{"formula": "NiAl(110) (clean surface)", "case": "surface Al atom (bonded to 6 Ni and 2 Al, and to C of the adsorbate; 0.2 Å above the adsorbate-free surface's top heavy atom) beside intact adsorbed CF3, coverage 1.08 per nm²", "xc": "RPBE ΔSCF on r²SCAN+rVV10 geometries", "remark": "its lab check passed, but had no case like this; its calibration, in a metal, may not carry over; at best metastable, as a reacted form is lower", "BE(Al 2p3/2) relative to the Fermi edge with single-line experimental calibration [eV]": 72.33}
{"formula": "NH2/NH-terminated amorphous Si3N4 (4.3 NH2/nm², 4.3 NH/nm²)", "case": "reaction [C5H7O2]* + Hf(OtBu)4 → OtBu* + [C5H7O2]Hf(OtBu)3 (Hf(OtBu)4 = tetrakis(tert-butoxo)hafnium) at a full inhibitor layer of acetylacetone (enol) (bound by Hacac + NH2* → C5H7O2* + NH3; 3.4 per nm²), less one molecule per cell,, 1.16 nm² cell, gas at 10 Pa", "xc": "transition-state theory on r²SCAN+rVV10", "remark": "not checked against measurements; crowded by its periodic images; from a constrained structure, not a true saddle; its edge-sharing tetrahedra may be unusually reactive; one patch of a glass that a learned potential made; the final products' energy is unknown; the slab has a lower form; with estimated vibrations", "base-10 logarithm of the per-site net rate in s⁻¹ at 150 °C, assuming no competing reactions": -49.5, "base-10 logarithm of the per-site net rate in s⁻¹ at 250 °C, assuming no competing reactions": -41.4, "base-10 logarithm of the per-site net rate in s⁻¹ at 350 °C, assuming no competing reactions": -35.8}
{"formula": "amorphous In-Ge-O (In:Ge = 5:1)", "xc": "hybrid DFT (HSE06)", "remark": "a learned potential made the glass; not checked against measurements; this method's gaps are too narrow, to judge by measurements on In-Ga-Zn oxides; larger cells give narrower gaps", "calculated gap measured between the tail states [eV]": 2.22}
{"formula": "GaAl7N8", "sg": "Cm", "case": "W_Al, an ordered alloy, on the 4b site with 4 N neighbours at a mean 1.89 Å", "xc": "hybrid DFT (HSE06)", "remark": "spin-orbit coupling matters here, and is left out; less sure for a partly filled d or f shell; the host's gap may be too narrow", "E(3+/2+) - E_VBM [eV]": 1.56, "E_CBM - E(3+/2+) [eV]": 3.67, "E(2+/1+) - E_VBM [eV]": 2.23, "E_CBM - E(2+/1+) [eV]": 3.00, "E(1+/0) - E_VBM [eV]": 3.93, "E_CBM - E(1+/0) [eV]": 1.30}
{"formula": "aqueous cleavage of the In-O bond of In(OH)2(H2O)-OGa(OH)2(H2O) (a cluster model of an oxide of In, Ga, Zn or Sn, such as IGZO or ITO) by H3PO4", "case": "3 further explicit waters, etchant at 1 mol/L, a path on which the metal first binds the new group", "xc": "r²SCAN-D4/SMD//B3LYP-D4", "remark": "this method missed its lab check; includes the metal's uptake of water; the metal may hold too few waters; forms with a further bridge, which can be much lower, were left out", "ΔG of the product complex vs. separated reactants (25 °C) [kJ/mol]": -68.6}
{"formula": "diamond cubic elemental silicon", "sg": "Fd-3m", "case": "Sn_Si-v_Si pair, charge +1, spin 1/2, about C2h symmetry, nucleus: Sn with 6 Si at 2.87 to 2.89 Å, part of the defect, 2.87 Å from the atom with the most spin", "xc": "DD-PBE0 on HSE06 geometries", "remark": "sensitive to the k-mesh", "N↑ − N↓ in the atom's Voronoi cell [electrons]": 0.000}
{"formula": "aqueous [Cu(C2H3O2)2]⁻", "case": "linear, singlet, ligand bound by 2 carboxyl O; ligand, in any protonation state: acetate", "xc": "ωB97M-V/SMD//B3LYP-D4 with no outer waters", "WBI of the Cu–O bond to the ligand's carboxyl group": 0.24}
{"formula": "an isolated pair of neutral Cu and Lu atoms", "case": "lowest electronic state found", "xc": "scalar-relativistic r²SCAN", "excitation energy from the lowest to the next electron configuration found at 0.35 Å [eV]": 0.46, "excitation energy from the lowest to the next electron configuration found at 0.4 Å [eV]": 0.80, "excitation energy from the lowest to the next electron configuration found at 0.45 Å [eV]": 0.85, "excitation energy from the lowest to the next electron configuration found at 0.6 Å [eV]": 0.14, "excitation energy from the lowest to the next electron configuration found at 0.8 Å [eV]": 0.43, "excitation energy from the lowest to the next electron configuration found at 0.9 Å [eV]": 0.90}
{"formula": "AlH(CH3)Cl adsorbed on the Al-terminated Al3Ta(110) surface", "xc": "detailed balance with unit sticking on optB88-vdW//rev-vdW-DF2", "remark": "the same calculation in rev-vdW-DF2 missed its lab check on binding energies", "desorption rate constant at 200 °C, log10(k/s⁻¹)": -2.6, "desorption rate constant at 300 °C, log10(k/s⁻¹)": 0.9, "desorption rate constant at 400 °C, log10(k/s⁻¹)": 3.3}
{"formula": "bare TiN(100)", "case": "reaction MoF6 → MoF6* (between the inhibitors) at a full inhibitor layer of butanethiol (bound by BuSH → C4H9S* + ½ H2; 5.6 per nm²), less one molecule per cell,, 1.78 nm² cell, gas at 10 Pa", "xc": "transition-state theory on optB88-vdW//r²SCAN+rVV10", "remark": "not checked against measurements; from a constrained structure, not a true saddle; the adsorbed precursor is ionized, so this holds only at about one per cell; the inhibitors move aside, over an unknown barrier; the reference layer relaxed to a lower form; the top may be a constrained point on the way into the layer; with estimated vibrations", "base-10 logarithm of the per-site net rate in s⁻¹ at 250 °C, assuming no competing reactions": 4.2, "base-10 logarithm of the per-site net rate in s⁻¹ at 400 °C, assuming no competing reactions": 4.1, "base-10 logarithm of the per-site net rate in s⁻¹ at 550 °C, assuming no competing reactions": 3.8}
{"formula": "CHCC(a) → CH(a) + C2(a), CoAl(110), Al/Co termination", "xc": "harmonic transition-state theory on optB88-vdW//rev-vdW-DF2", "remark": "the same calculation in rev-vdW-DF2 missed its lab check on barriers; the barrier may be too low, as DFT didn't follow the whole path", "log10 k_f(200 °C) in s⁻¹": 4.5, "log10 k_f(300 °C) in s⁻¹": 6.0, "log10 k_f(400 °C) in s⁻¹": 7.0}
{"formula": "H-terminated Si(001)-(2×1) except at the reaction site", "case": "reaction I* + H* → HI(g) (recombinative desorption) at the two atoms of one dimer (Ge-I and Ge-H), 2.36 nm² cell", "xc": "RPBE//r²SCAN+rVV10", "remark": "not checked against measurements", "ΔE_rxn (separated products) [eV]": 1.79}
{"formula": "unsupported 5-cation-layer (111) slab cleaved from ferroelectric o-Hf0.5Zr0.5O2 (Pca21)", "case": "polar axis c, Hf and Zr in alternate planes, with 3 NH3 taken up on each face per 45 Å² cell", "xc": "r²SCAN+rVV10", "remark": "not checked against measurements; sensitive to the arrangement of H; the k-mesh can miss a band edge", "electron affinity E_vac − E_C (bulk E_C, surface with positive bound polarization charge) [eV]": -0.61, "EA (bulk band edge, negative polar face) [eV]": 0.72}
{"formula": "TiO2 (anatase, 16 f.u. cell, 1 Sn in place of Ti)", "case": "stress-free, space group P-4m2, the ideal anatase cell's axes a ≤ b, single domain at 0 K and fixed strain", "xc": "DFT-PBEsol", "remark": "the same calculation in r2SCAN+rVV10 missed its lab check", "mean zero-frequency dielectric permittivity ε(0)": 50.3, "static relative permittivity along the a axis": 61.8, "static permittivity in the b direction": 61.8, "static ε_r along c": 27.3}
{"formula": "aqueous cleavage of the Si-O bond of Si(OSi(OH)3)2(OH)-OSi(OH)3 (a cluster model of SiO2) by HF with H3O⁺", "case": "3 further explicit waters, etchant at 1 mol/L, its parts already together, associative path", "xc": "r²SCAN-D4/SMD//B3LYP-D4", "remark": "this method missed its lab check", "activation free energy at 25 °C (largest rise from the reactants or any earlier minimum) [kJ/mol]": 59.8, "log10 of the reaction rate per bond in 1/s from the Eyring equation at 25 °C with the preassociated etchant complex at 1 M": 2.3}
{"formula": "COS adsorbed on hydroxylated monoclinic ZrO2(-111), with 4.5 bridging OH per nm²", "case": "coverage 0.75 per nm², intact", "xc": "HSE06-D3//r²SCAN+rVV10", "remark": "not checked against measurements; a bond of the surface opens", "E_slab+ads − E_slab − E_ads,free [eV]": -1.51}
{"formula": "GaAs(110), with one OH on each top Ga and one H on each top As", "case": "Hf atom (in C6H18HfN3; bonded to 3 N, and to O of the surface) of the adsorbed product of the step O-H* + Hf(NMe2)4 → O-Hf(NMe2)3* + HNMe2, coverage 0.74 per nm²", "xc": "r²SCAN+rVV10", "remark": "the surface is metastable, as it has a lower form; the product may have lower forms", "min. Hf-N bond distance [Å]": 2.03, "max. Hf-N bond distance [Å]": 2.07, "r(Hf_ads–O_surf) [Å]": 1.95, "Δz above the uppermost heavy atom of the adsorbate-free surface [Å]": 1.8}
{"formula": "Sc_Al substitutional defect at the coincidence-site interface of Al3Sc(111) and Ta-terminated WC-structured TaN(0001)", "case": "one antisite atom per 0.87 nm², matched at 1:4 surface cells, rotated by 0°, TaN strained by -1.6% and -1.6%", "xc": "DFT-PBEsol", "remark": "the same calculation in r2SCAN missed its lab check; an idealized interface, with no sites tried inside the TaN; the conductor would break within itself first", "Rice–Wang ΔW_sep per antisite atom (TaN fracture surface, < 0 embrittling) [eV]": -0.21}
{"formula": "diamond-cubic germanium", "sg": "Fd-3m", "case": "H_i, at the measured lattice, charge -1, C3v symmetry", "xc": "hybrid DFT (HSE06)", "remark": "the cell may be too small", "H-Ge bond distance at the defect in the 64-site cell with one k-point [Å]": 1.658}
{"formula": "Ru (elemental ruthenium)", "sg": "P63/mmc", "case": "unsupported (0001) film with a thickness of 2.35 nm, made, 11 atomic layers", "xc": "PBEsol + non-self-consistent spin-orbit coupling on rescaled r²SCAN geometries", "density of states at the Fermi level [states/(eV atom)]": 0.866}
{"formula": "the gas-phase dissociative ionization e⁻ + RuH3 → RuH2⁺ (rearranged) + H + 2 e⁻", "xc": "B2GP-PLYP-D3(BJ)//ωB97X-D3(BJ)", "remark": "not checked against measurements", "thermochemical threshold at 0 K [eV]": 9.80}
{"formula": "potassium–barium neutral-atom pair in isolation", "case": "lowest electronic state found, relative to the separate atoms", "xc": "scalar-relativistic LDA", "remark": "not checked against measurements", "interaction energy ΔE_int at 0.25 Å [eV]": 10752.3, "interaction energy ΔE_int at 0.3 Å [eV]": 6959.9, "interaction energy ΔE_int at 0.35 Å [eV]": 4694.8, "interaction energy ΔE_int at 0.4 Å [eV]": 3303.3, "interaction energy ΔE_int at 0.45 Å [eV]": 2409.1, "interaction energy ΔE_int at 0.5 Å [eV]": 1796.5}
{"formula": "SiCl2-adsorbed hydroxylated anatase TiO2 (001) surface, 4.7 terminal OH groups/nm²", "case": "coverage 0.78 per nm², intact", "xc": "rev-vdW-DF2//r²SCAN+rVV10", "remark": "not checked against measurements; the gap nearly closes, so it's sensitive to the cell and method; the real surface's reconstruction is left out; a bond of the surface opens", "E_slab+ads − E_slab − E_ads,free [eV]": -2.92}
{"formula": "amorphous In-Zn-O with In:Zn = 1:3", "case": "O atom (bonded to 1 In and 3 Zn at 1.97 to 2.26 Å), defect-free, quenched sample 1", "xc": "HSE06 on r²SCAN geometries", "remark": "such values missed their lab check; a learned potential made the glass", "NQCC C_Q for ¹⁷O [MHz]": -3.41}